DFT results

According to r2SCAN+U, PuCs$_{2}$O$_{2}$Cl$_{4}$ [#12] has a magnitude of C$_{Q}$(O) of 1.84 MHz, a highest ν$_{NQR}$(O) of 0.550 MHz, a principal component of the electric field gradient at the chlorine site of 5.88 ×10²¹ V/m², an EFG asymmetry parameter η at the Cl site of 0.92, a magnitude of C$_{Q}$(Cl) of 11.6 MHz and a highest ν$_{NQR}$(Cl) of 6.57 MHz.
At the r2SCAN shifted to the HSE06 gap level, Cu3ZnW4O16 [P1] shows a photon energy at which the direct absorption coefficient reaches 1 μm⁻¹ of 3.58 eV, a calculated energy difference ΔE (absorption onset minus band gap) of 0.19 eV, a photon energy at which the direct absorption coefficient reaches 10 μm⁻¹ of 4.10 eV, an α at 589 nm (direct transitions only) of 0.00 per μm and an ideal solar conversion efficiency of a 0.5 micron thick PV cell without phonon-assisted absorption of 0.8 %.
According to DFT (r2SCAN), Sc4Co3Ga16 [P4/mmm] has a Ga 4p orbital occupancy per atom of 2.2 and an occupied Ga 4p band center relative to the Fermi level of -3.87 eV.
According to DFT (r2SCAN), La2RuN3 [Immm] has a heat of formation of -1.11 eV atom⁻¹.
According to DFT (r2SCAN), NdHF$_{10}$B$_{2}$ [#11] has a heat of formation of -3.27 eV atom⁻¹.
At the DFT (r2SCAN) level, In$_{2}$Ag$_{2}$Mg$_{5}$ [#64] shows an atomic volume of 22.2 Å3/atom.
According to DFT (r2SCAN), ZnIrMgSi [#187] has a wavelength of the reflectance dip of 470 nm and a R$_{min}$ at the reflectivity dip of 43 %.
According to DFT (r2SCAN), Ir$_{19}$Mg$_{10}$B$_{16}$ [#217] (remark: metallic, and in good metals electrons carry most of the heat) has a bulk modulus divided by modulus of rigidity of 3.08, a longitudinal sound velocity of 5.17 km s⁻¹, a transverse sound velocity of 2.46 km s⁻¹, an average sound velocity of 2.77 km s⁻¹, a Debye characteristic temperature of 349 K and a minimum lattice contribution to the thermal conductivity of 1.0 W/m·K.
According to r2SCAN+rVV10, Rb2KTlCl6 [P21/c] has an average partial charge on rubidium by Bader partitioning of 0.88 e, an average partial charge on potassium by Bader partitioning of 0.85 e, an average partial charge on thallium by Bader partitioning of 1.42 e and an average partial charge on chlorine by Bader partitioning of -0.67 e.
At the hybrid DFT (HSE06) level, Y$_{2}$EuSe$_{4}$ [#62] shows a calculated energy gap of 1.74 eV.
At the DFT (r2SCAN) level, Ru$_{2}$NbHf [#123] shows a real part ε$_{1}$ of the complex permittivity for 633 nm light of 15 and an imaginary permittivity ε″ at 633 nm of 23.
According to r2SCAN+rVV10, RuC4O4I2 [C2/c] has a magnitude of C$_{Q}$(I) of 1239 MHz and a highest ν$_{NQR}$(I) of 371 MHz.
According to DFT (r2SCAN), Ba2Pd4AuSn3 [P-4m2] has a closest Pd–Sn contact distance of 2.68 Å, a closest Pd–Au contact distance of 2.76 Å and a closest Ba–Au contact distance of 3.53 Å.
According to DFT (r2SCAN), WK$_{3}$O$_{3}$F$_{3}$ [#146] has a closest W–O contact distance of 1.77 Å, a closest W–F contact distance of 2.09 Å and a closest K–F contact distance of 2.56 Å.
According to hybrid DFT (HSE06), PrLaBr$_{5}$ [#11] (remark: 4f moments left out) has a maximum magnitude of the atomic-sphere moment μ(Pr) of 0.19 Bohr magnetons and a maximum magnitude of the atomic-sphere moment μ(La) of 0.13 Bohr magnetons.
At the r2SCAN+U+rVV10 level, CrBiCl$_{6}$ [#5] shows a Cr-projected spin moment magnitude from a calculation with spin-orbit coupling of 2.73 Bohr magnetons.
According to r2SCAN+rVV10, MnGeOSe [P4/nmm] has a mean atomic spin moment of manganese including its induced spin density of 5 Bohr magnetons.
According to hybrid DFT (HSE06), CrNdOSe$_{2}$ [#12] (remark: 4f levels left out) has a calculated energy gap of 0.25 eV.
At the r2SCAN+rVV10 level, U$_{2}$SrRb$_{2}$S$_{7}$ [#139] shows an energy above the hull (EAH) of 69 meV/atom, a cohesive energy E$_{c}$ of 4.80 eV atom⁻¹, a D$_{calc}$ of 4.48 g/cm3 and a formation energy per atom including spin-orbit coupling of -1.722 eV atom⁻¹.
At the DFT (r2SCAN) level, Ga$_{2}$Ag$_{5}$Mg$_{2}$ [#15] shows an average partial charge on magnesium by Bader partitioning of 1.56 e, an average partial charge on silver by Bader partitioning of -0.53 e and an average partial charge on gallium by Bader partitioning of -0.22 e.
At the r2SCAN shifted to the HSE06 gap level, KGdPdO3 [C2/m] shows a refractive index n for 589 nm light polarised at 3° to the c axis of 2.04, a refractive index n for 589 nm light polarised nearly normal to the b–c plane of 2.29 and an index of refraction along b at a wavelength of 589 nm of 2.44.
At the DFT (r2SCAN) level, Cu$_{4}$PdZr [#216] shows a principal component of the electric field gradient at the zirconium site of 0.00 ×10²¹ V/m², a principal component of the electric field gradient at the palladium site of 0.00 ×10²¹ V/m², a principal component of the electric field gradient at the copper site of -2.75 ×10²¹ V/m², an EFG asymmetry parameter η at the Cu site of 0.00, a magnitude of C$_{Q}$(Cu) of 14.6 MHz and a highest ν$_{NQR}$(Cu) of 7.32 MHz.
According to DFT (r2SCAN), BaCu5AuP2 [P4/mmm] has a principal component of the electric field gradient at the barium site of -4.63 ×10²¹ V/m², an EFG asymmetry parameter η at the Ba site of 0.00, a magnitude of C$_{Q}$(Ba) of 26.4 MHz, a highest ν$_{NQR}$(Ba) of 13.2 MHz, a principal component of the electric field gradient at the phosphorus site of 4.26 ×10²¹ V/m² and an EFG asymmetry parameter η at the P site of 0.00.
At the r2SCAN+U level, Ti$_{4}$Ce$_{3}$SrO$_{12}$ [#6] shows a net magnetization of 0.28 T.
According to hybrid DFT (HSE06), SnBaRb$_{2}$Te$_{4}$ [#121] has a calculated E$_{g}$ (direct) of 1.77 eV, a calculated band gap with SOC of 1.56 eV and a calculated min. direct gap (incl. SOC) of 1.70 eV.
According to DFT (r2SCAN), PaBiY$_{2}$O$_{8}$ [#10] has a principal component of the electric field gradient at the protactinium site of 37.8 ×10²¹ V/m² and an EFG asymmetry parameter η at the Pa site of 0.39.
At the DFT (r2SCAN) level, Ag$_{5}$MgLa$_{6}$ [#71] shows a DOS at the Fermi level of 0.80 per eV per atom.
At the DFT (r2SCAN) level, Pd5Cu6Zn [Immm] shows a free-carrier plasma energy without interband screening of 5.56 eV, a smallest principal value of unscreened ħω_p of 5.21 eV, a localised surface plasmon Q factor (−ε$_{1}$/ε$_{2}$) for 633 nm light of 0.53, a total solar absorptance of an opaque surface of 34 %, a luminous transmittance of a 10 nm thick film of 26 % and a width of the photon-energy range with hyperbolic dispersion of 0.00 eV.
According to r2SCAN+rVV10, LaAs$_{2}$ [#14] has a heat of formation of -1.25 eV atom⁻¹.
At the r2SCAN+rVV10 level, Y4AuBiSe2 [P2/m] shows an interband imaginary permittivity ε″ at 3 eV of 7.8 and an interband imaginary permittivity ε″ at 5 eV of 9.9.
According to DFT (r2SCAN), SnPtSr [#62] has a Fermi-level density of states g(E$_{F}$) in the presence of SOC of 0.41 per eV per atom.
According to r2SCAN+U, Cr$_{2}$Al$_{4}$Zn$_{3}$O$_{12}$ [#12] has an effective mass of electrons of 1.90 m_0.